DFT results

transition-state theory on r²SCAN+rVV10 gives a single Mo adatom on a coherently strained Pt bilayer on a substrate of Ir(111) (remark: not checked against measurements; functionals disagree on its spin; the added element's arrangement is assumed) an adatom hop rate per path along the easy diffusion direction at 25 °C of 1.1e+09 s⁻¹, an adatom hop rate per path along the easy diffusion direction at 100 °C of 5.2e+09 s⁻¹, an adatom hop rate per path along the easy diffusion direction at 250 °C of 3.1e+10 s⁻¹ and an adatom hop rate per path along the easy diffusion direction at 400 °C of 8.3e+10 s⁻¹.
r²SCAN+rVV10 predicts that the reaction N-[C4H8O]* + HfI4 → N-HfI3* + [C4H8O]I* at a full inhibitor layer of butanal (bound by butanal → C4H8O*; 0.9 per nm²) on amorphous Si3N4 with surface densities of 4.3 NH2 and 4.3 NH per nm² (1.16 nm² supercell) (remark: an unconfirmed saddle; one patch of a glass that a learned potential made; the slab has a lower form) has a reacting C–I bond distance at the saddle point of 3.89 Å, a reacting Hf–N bond distance at the saddle point of 2.09 Å, a reacting C–N bond distance at the saddle point of 2.86 Å and a reacting Hf–I bond distance at the saddle point of 2.93 Å.
LC-ωPBE-D3(BJ)/SMD//B3LYP-D4 predicts that aqueous-phase Si–N bond cleavage by H2O in the silicon nitride model cluster Si(NH2)2(OH)-NHSiH3 (associative route in pure H₂O, 3 explicit waters in addition to the reactants) (remark: this method missed its lab check; ωB97M-V's Si-N barriers are far below those from measured etch rates) has an effective activation Gibbs energy at 25 °C (maximum rise above the lowest preceding minimum, reactants included) of 58.1 kJ/mol and a log10 k (Eyring, per bond, k in s⁻¹, 25 °C, pure water) of 2.6.
a mean-field microkinetic model on RPBE//rev-vdW-DF2 (worse than guessing on published processes) predicts that thermal ALD of Mo3Si on Si-terminated Mo3Si(110) from Mo((CH3)3CN)2(N(CH3)2)2, then Si2Cl6, then H2 (doses: 10 Pa for 2 s then 100 Pa for 10 s then 100 Pa for 10 s, with 5 s purges) (remark: this model missed its lab check; growth from the precursor alone may be false; the model has no sink for the precursor's carbon, so any that stays limits growth; saturation is unsure, as dense layers rebuild the surface; no growth of Mo3Si; that may be false, as this functional puts deposition too far uphill) has a net GPC (Mo, 100 °C) of 0.00 atoms/nm², a net GPC (Si, 100 °C) of 0.00 atoms/nm², a net GPC (Mo, 200 °C) of 0.00 atoms/nm², a net GPC (Si, 200 °C) of 0.00 atoms/nm², a net GPC (Mo, 300 °C) of 0.00 atoms/nm² and a net GPC (Si, 300 °C) of 0.00 atoms/nm².
PBEsol (partly with r²SCAN force constants) + T-matrix and Boltzmann transport predicts that Se on As's site in zinc-blende GaAs [F-43m] (charge +1, no free-carrier scattering, 1e20 defects/cm³) (remark: the same calculation in r2SCAN missed its lab check on dopants that give free carriers; the defect's scattering is probably a little low) has a defect contribution to the mean phonon scattering rate at 0.5 THz of 0.0031 ns⁻¹, a defect contribution to the mean phonon scattering rate at 1 THz of 0.073 ns⁻¹, a defect contribution to the mean phonon scattering rate at 1.5 THz of 1.2 ns⁻¹, a defect contribution to the mean phonon scattering rate at 2 THz of 6.2 ns⁻¹, a defect contribution to the mean phonon scattering rate at 3 THz of 3.3 ns⁻¹ and a defect contribution to the mean phonon scattering rate at 4 THz of 6.2 ns⁻¹.
transition-state theory on HSE06-D3(BJ)//r²SCAN+rVV10 predicts that the etch step (*O)3Si(OH) + HF(g) → (*O)3SiF + H2O(g) (HF replacing OH, with a neighbouring group of the surface as the proton's relay) on amorphous SiO2 with 4.1 OH per nm² (at a site where one Si atom starts bonded to O at 1.60, O at 1.63, O at 1.64, O at 1.64 Å, 1.45 nm² cell) (remark: r2SCAN+rVV10 missed its lab check on barriers; one patch of a glass that a learned potential made; one site of one small amorphous model; the surface is metastable, as it has a lower form) has a log10 of the pseudo-first-order rate constant in s⁻¹ per free site, from the gas at 1 Torr and 25 °C of -16.2, a log10 of the pseudo-first-order rate constant in s⁻¹ per free site, from the gas at 1 Torr and 250 °C of -8.6, a log10 of the pseudo-first-order rate constant in s⁻¹ per free site, from the gas at 1 Torr and 600 °C of -4.6, a common logarithm of the elementary-step rate constant in s⁻¹ at 25 °C, referenced to the adsorbed state of -14.3, a common logarithm of the elementary-step rate constant in s⁻¹ at 250 °C, referenced to the adsorbed state of -3.1 and a common logarithm of the elementary-step rate constant in s⁻¹ at 600 °C, referenced to the adsorbed state of 2.8.
transition-state theory on r²SCAN+rVV10 gives butylphosphonic acid adsorbed on bare tungsten(110) (at a gas pressure of 10 Pa, in a 1.13 nm² simulation cell) a log10 θeq of the intact molecule at 250 °C, neglecting reactions of 0.0.
r²SCAN on HSE06 geometries gives Ni on Hf's site in monoclinic HfO2 [P21/c] (charge +1, spin 1/2, about C1 symmetry, nucleus: Hf with 7 O at 2.04 to 2.37 Å, 2.37 Å from the atom with the most spin) (remark: a lower, rearranged state exists; the ground state is unsure) a net unpaired spin inside the atomic Voronoi polyhedron of -0.010 electrons.
r²SCAN gives titanium disilicide [Fddd] (C54-type, b < a < c setting, uniaxial deformation normal to the (100) plane, zero transverse strain) a strain energy at 1.2% tensile strain of 2.0 meV per atom, a strain energy at 3% tensile strain of 11.9 meV per atom, a strain energy at 6% tensile strain of 43.3 meV per atom, a strain energy at 9% tensile strain of 88.6 meV per atom, a strain energy at 10.5% tensile strain of 114.9 meV per atom and a strain energy at 11.2% tensile strain of 128.5 meV per atom.
HSE06 on r²SCAN geometries gives an O atom (bonded to 2 In and 2 Zn; 3.67 Å from the defect) at interstitial H (charge +1; as a hydroxyl; nearest metals Zn at 2.3 Å, In at 2.6 Å, In at 2.8 Å, In at 2.9 Å and Zn at 3.2 Å) in amorphous oxide of In and Zn in the atomic ratio 1:2 (remark: such values missed their lab check; a learned potential made the glass) an oxygen-17 quadrupolar coupling C_Q of -1.52 MHz.
r²SCAN+rVV10 predicts that a single Co adatom on a single pseudomorphic layer of Cu on Mo(110) (remark: the adatom is metastable, as it's lower once it enters or rearranges the surface; it's partly embedded in the top layer; the added element's arrangement is assumed) has a distance to the closest Cu atom at the energetically most favorable site of 2.27 Å, a zad − z_top(clean) at the lowest-energy site of 0.42 Å, a Bader charge at the preferred adsorption site of 0.01 e and a magnitude of the Hirshfeld atomic spin population N↑ − N↓ of the adatom at the minimum-energy site of 1.88 μB.
r²SCAN+rVV10 gives the short-circuited MoN(0001)/Pca2_1-ZrO2(001)/MoN(0001) heterostructure with each electrode terminated by its N plane (8 cation layers thick, NiAs-type MoN strained to match the film, abrupt interfaces, single domain, polarization referenced to cubic fluorite) (remark: not checked against measurements; the electrode is strained by up to 7.6%; an electrode reconstructed) a P⊥(mid-film)/P⊥(bulk) of 137 %.